Calculated properties

cubic CdZn3Se4 (space group P-43m); r2SCAN+rVV10; density: 5.43 g/cc; energy relative to the most stable decomposition products: 13 meV/atom; atomization energy per atom: 2.93 eV per atom
LuCo2 (space group P63/mmc); r2SCAN meta-GGA; density: 10.97 g/cc; energy relative to the most stable decomposition products: -17 meV/atom; atomization energy per atom: 4.79 eV per atom; total DOS at the Fermi energy: 0.72 per eV per atom
Ca3Ni2Ge3 (space group Cmcm); DFT (PBEsol); density: 4.91 g/cc; energy relative to the most stable decomposition products: 17 meV/atom; total DOS at the Fermi energy: 0.69 per eV per atom
Pb8ScIn15O40 (space group Cm); r2SCAN meta-GGA; density: 7.07 g/cc; energy relative to the most stable decomposition products: 44 meV/atom; atomization energy per atom: 4.28 eV per atom
Ca7Co6O19 (space group P1); r2SCAN meta-GGA; density: 4.46 g/cc; atomization energy per atom: 5.09 eV per atom
tetragonal ZrCd (space group P4/mmm); r2SCAN meta-GGA; density: 7.84 g/cc; energy relative to the most stable decomposition products: -6 meV/atom; atomization energy per atom: 3.53 eV per atom; total DOS at the Fermi energy: 0.58 per eV per atom
monoclinic Mg2Ge2As3P (space group C2); r2SCAN meta-GGA; density: 3.90 g/cc; energy relative to the most stable decomposition products: 12 meV/atom; atomization energy per atom: 3.26 eV per atom
neodymium hafnate pyrochlore; HSE06 hybrid DFT; density: 8.30 g/cc; energy relative to the most stable decomposition products: -60 meV/atom; vs lab value: density = 8.38 g/cm³
triclinic Gd8Lu7IrO24 (space group P-1); r2SCAN meta-GGA; density: 9.42 g/cc; energy relative to the most stable decomposition products: 59 meV/atom; atomization energy per atom: 6.99 eV per atom
orthorhombic Mn3Ir5 (space group Cmmm); r2SCAN meta-GGA; density: 16.97 g/cc; energy relative to the most stable decomposition products: 37 meV/atom; atomization energy per atom: 5.99 eV per atom; total DOS at the Fermi energy: 0.77 per eV per atom
L12 NbZn3 (space group Pm-3m); r2SCAN meta-GGA; density: 8.08 g/cc; atomization energy per atom: 2.91 eV per atom; total DOS at the Fermi energy: 0.323 per eV per atom
triclinic Ti7Nb8SnC16 (space group P-1); r2SCAN meta-GGA; density: 6.61 g/cc; energy relative to the most stable decomposition products: 148 meV/atom; atomization energy per atom: 7.17 eV per atom; total DOS at the Fermi energy: 0.31 per eV per atom
orthorhombic SrCaO2 (space group Pnma); r2SCAN meta-GGA; density: 4.20 g/cc; energy relative to the most stable decomposition products: 115 meV/atom; atomization energy per atom: 5.37 eV per atom
LiBa7W8O32 (space group I-4); B3LYP; density: 5.93 g/cc; energy relative to the most stable decomposition products: 72 meV/atom
orthorhombic Y5HfRh6 (space group Immm); r2SCAN meta-GGA; density: 8.81 g/cc; energy relative to the most stable decomposition products: 10 meV/atom; atomization energy per atom: 5.84 eV per atom; total DOS at the Fermi energy: 0.52 per eV per atom
tetragonal AgZn2InTe4 (space group I-42m); r2SCAN+rVV10; density: 5.83 g/cc; energy relative to the most stable decomposition products: 10 meV/atom; atomization energy per atom: 2.80 eV per atom